Calculated properties

## gallium nitride, Ga-site Hg (HgGa), charge +1, spin 1, about Cs symmetry, nucleus: Ga with 4 N at 1.93 to 1.97 Å, 1.97 Å from the atom with the most spin
r2SCAN on HSE06 geometries results
remark: the isotropic part lacks core polarization; in a test radical the isotropic part was over 25% off the all-electron value
Fermi contact term for ⁶⁹Ga: -37.5 MHz
anisotropic part (A∥ − a_iso)/2 of the ⁶⁹Ga hyperfine interaction: 0.97 MHz

## β-gallium oxide (C2/m), H at an interstitial site complexed with Ga-site Li (H_i–Li_Ga), charge +1, spin 1, on the Ga site with 4 O at a mean 1.84 Å, about Cs symmetry, nucleus: Ga with 4 O at 1.83 to 1.86 Å, 3.26 Å from the atom with the most spin, mean of 2 alike
HSE06 results
remark: the isotropic part lacks core polarization
Fermi contact term for ⁶⁹Ga: -9.81 MHz
anisotropic part (A∥ − a_iso)/2 of the ⁶⁹Ga hyperfine interaction: 0.28 MHz